Computed values

non-crystalline HfSiO₄, reaction Si-O + HBr → Si-Br + H-O of one molecule with one Si-O bond, at one 1.61 Å bond chosen for a low-energy saddle point, where the Si under attack has 4 O neighbours and the leaving O has 1 Si and 1 Hf, its other bond lying at 109° to this one by transition-state theory on r2SCAN+rVV10 (remark: not checked against measurements; a learned potential made the glass; other bonds change too; the search is unsure in glasses with a metal; rough, as the saddle's unstable mode wasn't resolved; the attacked bond doesn't fully break; a higher saddle may lie on the way; no tunnelling or back reaction) => common logarithm of the rate per bond in s⁻¹ at sorption equilibrium with 1 bar of gas at 400 °C 1.6, common logarithm of the rate per bond in s⁻¹ at sorption equilibrium with 1 bar of gas at 900 °C 3.1
α-Al2O3 [R-3c], C on O's site next to interstitial H, net spin 1 μB at charge -2 and 0 μB at charge -3 by HSE06 hybrid DFT (remark: one charge is never the lowest (negative U); the pair isn't bound at some charges; the carrier changes its orbital on the way; such barriers missed their lab check, and real ones can be far lower) => electron capture barrier Eb (classical, CCD, initial charge state q = -2) 0.01 eV, Marcus barrier height for electron trapping at the defect with charge -2 0.02 eV, ΔEb for h⁺ capture (Marcus), initial charge state -3 0.99 eV
Ni, tungsten on a lattice site complexed with a single vacancy, minimum-energy geometry along the jump path by RPBE (remark: this method missed its lab check) => principal value of the isotropic elastic dipole tensor, P (positive = expansive) 0.7 eV
tetragonal SrTiO₃, titanium-site osmium, charge +2, spin 1, about C1 symmetry, nucleus: Ti with 6 O at 1.88 to 2.01 Å, 3.94 Å from the atom with the most spin by PBEsol on HSE06 geometries (remark: hardly checked against measurements for such a metal; some of the distortion may be the host's own) => ⁴⁷Ti Fermi contact term a_iso 1.04 MHz, dipolar hyperfine constant T for ⁴⁷Ti (A∥ = a_iso + 2T) -0.12 MHz
Al₇BN₈ [No. 8], boron-site lead, atomically ordered alloy by r2SCAN meta-GGA => shortest Pb–N separation, defect charge +1 2.14 Å, off-center displacement of Pb (charge state +1) 0.08 Å, shortest Pb–N separation, defect charge 0 2.23 Å, off-center displacement of Pb (charge state 0) 0.09 Å, shortest Pb–N separation, defect charge -1 2.32 Å, off-center displacement of Pb (charge state -1) 0.11 Å
gaseous ZrCl4(NCMe)⁻, doublet, rearranged, anion of: (acetonitrile)tetrachlorozirconium by ωB97X-D3(BJ) => Hirshfeld charge on Zr 0.47 e, minimum Hirshfeld atomic charge q(Cl) -0.34 e, most positive Hirshfeld charge on a single Cl atom -0.29 e, Hirshfeld spin population ρ_spin(Zr) 0.33, min. Hirshfeld spin on one Cl atom 0.01, maximum Hirshfeld spin population on a single Cl atom 0.04
4H-SiC, silicon-site beryllium complexed with fluorine in an interstitial position, 4H polytype, charge 0, spin 1/2, on the hexagonal site of Si, about Cs symmetry, nucleus: Be with 1 F at 1.52 Å and 2 C at 1.71 Å, part of the defect, 2.46 Å from the atom with the most spin by DD-PBE0 on HSE06 geometries => A_iso(⁹Be) 1.26 MHz, ⁹Be anisotropic hyperfine parameter b (A∥ = a + 2b) -1.10 MHz, ⁹Be nuclear quadrupolar coupling constant CQ -2.34 MHz, Voronoi spin population of the atom 0.036 electrons
W on Ga's site with added H near the interface of amorphous Al2O3 on β-Ga2O3(-201), 0.3 Å into the β-Ga2O3 from interface 1 by TASK (remark: one site in one model; the passivant doesn't stay bonded at the defect; not checked against measurements) => charge transition level (CTL) +4/+3 with the β-Ga₂O₃ VBM set to zero 1.84 eV, charge transition level (CTL) +3/+1 with the β-Ga₂O₃ VBM set to zero 2.46 eV